DFT results

Formula, Case, Functional, Remark, Result
clean GaAs(001) with the β2(2×4) reconstruction, "reaction H2O(g) → OH* + H* (dissociative adsorption) at the two atoms of one dimer (bare As and bare As), upper dimer, 2.55 nm² supercell", ωB97M-V//r2SCAN+rVV10, r2SCAN+rVV10 missed its lab check on barriers, activation barrier (from the adsorbed state) 3.36 eV; transition-state energy (relative to the separated reactants) 2.49 eV; reverse barrier 1.43 eV
amorphous MoO3 with 4.1 OH per nm² (a model of molybdenum's native oxide), "inhibitor layer of butanal (bound by butanal → C4H8O*), 1.46 nm² cell", ωB97M-V//r2SCAN+rVV10, r2SCAN+rVV10 missed its lab check on layers' densities and losses; one patch of a glass that a learned potential made; some protons have moved; this layer may not form, saturation coverage (until sites run out or further molecules gain over 0.5 eV less than the first) 4.8 molecules per nm²
Ta_1 on Ti(0001), not reacted with the substrate, RPBE, the same calculation in r2SCAN+rVV10 missed its lab check; the slab's magnetism may be an artefact, binding energy against the free atom (positive if bound) 5.52 eV
amorphous In-Ga-Zn oxide (In:Ga:Zn = 2:1:1), "O atom (neighbours Ga at 1.88 Å (which has 3 O), Zn at 2.06 Å (4 O), Zn at 2.09 Å (4 O), In at 2.30 Å (5 O); 2.35 Å from the defect) at an O vacancy (charge +1; the missing O was bonded to 1 In, 1 Ga and 1 Zn; nearest metals Ga at 1.7 Å, In at 1.9 Å, Zn at 2.0 Å, Ga at 3.2 Å and Zn at 3.5 Å)", HSE06 on r2SCAN geometries, not checked against measurements; a learned potential made the glass; this form is never the stable one in HSE06, isotropic ¹⁷O hyperfine coupling -67.2 MHz; principal ¹⁷O hyperfine value (smallest in size) -53.9 MHz; principal ¹⁷O hyperfine value (middle in size) -54.2 MHz; principal ¹⁷O hyperfine value (largest in size) -93.6 MHz